Simulation summary

Compound	Symmetry	System	Method	Remark	Result
trigonal Mn₂OsC₆As₆	No. 162	-	revTPSS	-	DOS within ~0.4 eV of EF 0.162 states/eV per atom; spin polarization near the Fermi level 53.37 %; largest single-site spin moment (m_max) 4.154 Bohr magnetons
monoclinic Mg₆Ga₃Si₂Ge	No. 5	-	BEEF-vdW	-	DOS within ~0.4 eV of EF 0.226 states/eV per atom; mixing enthalpy with respect to Amm2 Mg₂GaSi and Amm2 Mg₂GaGe 0.748 meV/atom
rhombohedral Nb₅W₃	No. 155	-	MS-B86bl	-	DOS within ~0.4 eV of EF 1.052 states/eV per atom; alloy formation energy referenced to the Pm3̄n phases of tungsten and niobium 48.15 meV/atom
tetragonal Ir₄NiPd₃Si₄	No. 121	-	LDA	-	DOS within ~0.4 eV of EF 0.664 states/eV per atom
trigonal W₂V₂SSe₇	No. 156	at the lattice parameters of W₂Mo₂SSe₇	r²SCAN+rVV10	-	DOS within ~0.4 eV of EF 0.195 states/eV per atom; spin polarization near the Fermi level -25.72 %; largest single-site spin moment (m_max) 1.071 Bohr magnetons
monoclinic WAuSe₄	No. 10	-	PBEsol	-	DOS within ~0.4 eV of EF 0.425 states/eV per atom; modulus of rigidity (Hill average) 23.52 GPa; Hill-averaged Young's modulus 57.31 GPa; Γ-point frequency of the computational cell's topmost phonon branch 234.6 cm^-1; Poisson's ratio (Hill) 0.219; polycrystalline P-wave velocity 2.758 km s⁻¹
triclinic W₂NbMo	No. 2	-	OFR2	-	DOS within ~0.4 eV of EF 0.454 states/eV per atom
orthorhombic Ba₂CdIn	No. 71	-	HISS	-	DOS within ~0.4 eV of EF 0.620 states/eV per atom
La10MgCd	I4/mmm	-	PBEsol+U+SOC	-	DOS within ~0.4 eV of EF 1.344 states/eV per atom
cubic Co₃NiSi₈	No. 221	-	optB88-vdW	-	DOS within ~0.4 eV of EF 0.312 states/eV per atom
AlB2-type ZrB2	P6/mmm	-	HSE06	-	DOS within ~0.4 eV of EF 0.091 states/eV per atom
monoclinic FeCoNi₃	No. 8	-	HSE06	doubtful: the cell isn't fully relaxed	DOS within ~0.4 eV of EF 0.409 states/eV per atom; spin polarization near the Fermi level -45.91 %; largest single-site spin moment (m_max) 3.212 Bohr magnetons
triclinic MnPSe₄	No. 2	-	r²SCAN+SOC	-	DOS within ~0.4 eV of EF 0.279 states/eV per atom; largest single-site spin moment (m_max) 3.015 Bohr magnetons; largest single-atom μ_orb (magnitude) 0.024 Bohr magnetons
monoclinic SrSb₃	No. 12	-	rev-vdW-DF2	-	DOS within ~0.4 eV of EF 0.225 states/eV per atom
tetragonal VMnSe₂	No. 115	-	rVV10+SOC	-	DOS within ~0.4 eV of EF 0.473 states/eV per atom; largest single-site spin moment (m_max) 2.062 Bohr magnetons; largest single-atom μ_orb (magnitude) 0.030 Bohr magnetons
orthorhombic Ni₂GeSi	No. 31	-	HSE06	-	DOS within ~0.4 eV of EF 0.204 states/eV per atom